Computed values

[DFT (r2SCAN)] beta-Pd₃Nb, structure optimized with r2SCAN, axes chosen so that b > a > c: ballistic conductance per unit area across the (111) plane = 0.427 ×10¹⁵ S/m²
[DFT (PBEsol)] orthorhombic CoMo₂B₂ (space group Immm, orthorhombic) (remark: not checked against measurements): ballistic conductance per unit area across the (001) plane = 0.585 ×10¹⁵ S/m², ballistic conductance per unit area across the (100) plane = 0.717 ×10¹⁵ S/m², ballistic conductance per unit area across the (010) plane = 0.798 ×10¹⁵ S/m², ballistic conductance per unit area across the (110) plane = 0.739 ×10¹⁵ S/m², ballistic conductance per unit area across the (101) plane = 0.702 ×10¹⁵ S/m², ballistic conductance per unit area across the (011) plane = 0.750 ×10¹⁵ S/m²
[LAK] tetragonal Co₂ZrSi₂ (space group I4/mmm, tetragonal), relaxed using the r2SCAN functional: ballistic conductance per unit area across the (001) plane = 0.700 ×10¹⁵ S/m², ballistic conductance per unit area across the (100) plane = 0.484 ×10¹⁵ S/m², ballistic conductance per unit area across the (110) plane = 0.464 ×10¹⁵ S/m², ballistic conductance per unit area across the (101) plane = 0.517 ×10¹⁵ S/m², ballistic conductance per unit area across the (111) plane = 0.492 ×10¹⁵ S/m²
[DFT (r2SCAN)] orthorhombic Ni₂BaSi₂ (space group Cmcm, orthorhombic), after r2SCAN structural relaxation, unit cell with b < a < c: ballistic conductance per unit area across the (001) plane = 0.286 ×10¹⁵ S/m², ballistic conductance per unit area across the (100) plane = 0.275 ×10¹⁵ S/m², ballistic conductance per unit area across the (010) plane = 0.295 ×10¹⁵ S/m², ballistic conductance per unit area across the (110) plane = 0.288 ×10¹⁵ S/m², ballistic conductance per unit area across the (101) plane = 0.298 ×10¹⁵ S/m², ballistic conductance per unit area across the (011) plane = 0.322 ×10¹⁵ S/m²
[r2SCAN + SOC] rhombohedral Sn₄As₃ (space group R3̄m, rhombohedral), relaxed using the r2SCAN functional (remark: without dispersion, so weakly bound layers or chains may lie too far apart): ballistic conductance per unit area across the (0001) plane = 0.294 ×10¹⁵ S/m², ballistic conductance per unit area across the (101̄0) plane = 0.427 ×10¹⁵ S/m², ballistic conductance per unit area across the (112̄0) plane = 0.435 ×10¹⁵ S/m², ballistic conductance per unit area across the (101̄1) plane = 0.423 ×10¹⁵ S/m²
[DFT (PBEsol)] CrB-type NbB (remark: not checked against measurements): ballistic conductance per unit area across the (111) plane = 0.519 ×10¹⁵ S/m², average Sharvin conductance per unit area over all plane orientations = 0.537 ×10¹⁵ S/m²
[hybrid DFT (HSE06)] CrB-type ScSi (remark: not checked against measurements): ballistic conductance per unit area across the (111) plane = 0.613 ×10¹⁵ S/m², average Sharvin conductance per unit area over all plane orientations = 0.506 ×10¹⁵ S/m²
[LAK] orthorhombic Pd₉Hf₅P₇ (space group Amm2, orthorhombic), r2SCAN-relaxed structure, a < c < b: ballistic conductance per unit area across the (001) plane = 0.148 ×10¹⁵ S/m², ballistic conductance per unit area across the (100) plane = 0.152 ×10¹⁵ S/m², ballistic conductance per unit area across the (010) plane = 0.0900 ×10¹⁵ S/m², ballistic conductance per unit area across the (110) plane = 0.151 ×10¹⁵ S/m², ballistic conductance per unit area across the (101) plane = 0.166 ×10¹⁵ S/m², ballistic conductance per unit area across the (011) plane = 0.147 ×10¹⁵ S/m²
[DFT (PBEsol)] hcp Cd, relaxed using the r2SCAN functional: ballistic conductance per unit area across the (0001) plane = 0.597 ×10¹⁵ S/m², ballistic conductance per unit area across the (101̄0) plane = 0.589 ×10¹⁵ S/m², ballistic conductance per unit area across the (112̄0) plane = 0.633 ×10¹⁵ S/m², ballistic conductance per unit area across the (101̄1) plane = 0.619 ×10¹⁵ S/m²
[LAK] hexagonal InPdLu (space group P6̄2m, hexagonal) (remark: not checked against measurements): ballistic conductance per unit area across the (0001) plane = 0.627 ×10¹⁵ S/m², ballistic conductance per unit area across the (101̄0) plane = 0.338 ×10¹⁵ S/m², ballistic conductance per unit area across the (112̄0) plane = 0.348 ×10¹⁵ S/m², ballistic conductance per unit area across the (101̄1) plane = 0.610 ×10¹⁵ S/m², average Sharvin conductance per unit area over all plane orientations = 0.484 ×10¹⁵ S/m²
[DFT (PBEsol)] tetragonal OsNb₂B₂ (space group P4/mnc, tetragonal), relaxed using the r2SCAN functional: ballistic conductance per unit area across the (001) plane = 0.422 ×10¹⁵ S/m², ballistic conductance per unit area across the (100) plane = 0.428 ×10¹⁵ S/m², ballistic conductance per unit area across the (110) plane = 0.424 ×10¹⁵ S/m², ballistic conductance per unit area across the (101) plane = 0.439 ×10¹⁵ S/m², ballistic conductance per unit area across the (111) plane = 0.436 ×10¹⁵ S/m²
[DFT (r2SCAN)] hexagonal Co₃ZrB₂ (space group P6/mmm, hexagonal), relaxed using the r2SCAN functional (remark: the lattice has imaginary phonons at 295 K in one or more functionals): ballistic conductance per unit area across the (0001) plane = 1.12 ×10¹⁵ S/m², ballistic conductance per unit area across the (101̄0) plane = 0.411 ×10¹⁵ S/m², ballistic conductance per unit area across the (112̄0) plane = 0.406 ×10¹⁵ S/m², ballistic conductance per unit area across the (101̄1) plane = 0.960 ×10¹⁵ S/m²
[hybrid DFT (HSE06)] hexagonal Ga₂InAu₂ (space group P6₃/mmc, hexagonal), relaxed using the r2SCAN functional: ballistic conductance per unit area across the (0001) plane = 0.481 ×10¹⁵ S/m², ballistic conductance per unit area across the (101̄0) plane = 0.687 ×10¹⁵ S/m², ballistic conductance per unit area across the (112̄0) plane = 0.697 ×10¹⁵ S/m², ballistic conductance per unit area across the (101̄1) plane = 0.674 ×10¹⁵ S/m²
[r2SCAN + SOC] orthorhombic ZnPdSc (space group Cmcm, orthorhombic), r2SCAN-relaxed structure, a < c < b: ballistic conductance per unit area across the (111) plane = 0.611 ×10¹⁵ S/m²
[hybrid DFT (HSE06)] tetragonal Bi₃PbIn₄ (space group I4/mcm, tetragonal), relaxed using the r2SCAN functional (remark: without dispersion, so weakly bound layers or chains may lie too far apart): ballistic conductance per unit area across the (001) plane = 0.176 ×10¹⁵ S/m², ballistic conductance per unit area across the (100) plane = 0.378 ×10¹⁵ S/m², ballistic conductance per unit area across the (110) plane = 0.357 ×10¹⁵ S/m², ballistic conductance per unit area across the (101) plane = 0.337 ×10¹⁵ S/m², ballistic conductance per unit area across the (111) plane = 0.339 ×10¹⁵ S/m²
[LAK] D022 HfAl₃, relaxed using the r2SCAN functional: ballistic conductance per unit area across the (001) plane = 0.474 ×10¹⁵ S/m², ballistic conductance per unit area across the (100) plane = 0.522 ×10¹⁵ S/m², ballistic conductance per unit area across the (110) plane = 0.467 ×10¹⁵ S/m², ballistic conductance per unit area across the (101) plane = 0.516 ×10¹⁵ S/m², ballistic conductance per unit area across the (111) plane = 0.476 ×10¹⁵ S/m²